First-principles data

CoAuZn2 (P4/mmm, No. 123), (1 1 0) facet, 4.4 Å thick film by PBE => theoretical electronic band gap 0.00 eV
Ga2SbAs (P4mm, No. 99), nanosheet, 1-layer-thick film by LDA => theoretical electronic band gap 0.00 eV; vs experiment: bulk GaAs0.5Sb0.5 (alloy, F-43m): band gap 0.81 eV
germanium (Ia-3, No. 206) by r2SCAN => theoretical electronic band gap 0.00 eV
Al3PSb2 (Imm2, No. 44), (1 0 0) facet, 4.2 Å thick film by HSE06@PBE => theoretical electronic band gap 2.30 eV
InGaP2 (P3m1, No. 156), (11-20) facet, 6.0 Å thick film by HSE06@PBE => theoretical electronic band gap 1.73 eV; vs experiment: bulk Ga0.5In0.5P (alloy, F-43m): band gap 1.9 eV (298 K, direct, random alloy (disordered Ga/In))
Sn2GeSeTe2 (P3m1, No. 156) by PBEsol => theoretical electronic band gap 0.20 eV
In4Se3S (Cm, No. 8), nanosheet, 1-layer-thick film by HSE06@PBE => theoretical electronic band gap 2.44 eV
Sr2PdO3 (Immm, No. 71), (0 0 1) facet, 19.1 Å thick film by PBE => theoretical electronic band gap 0.20 eV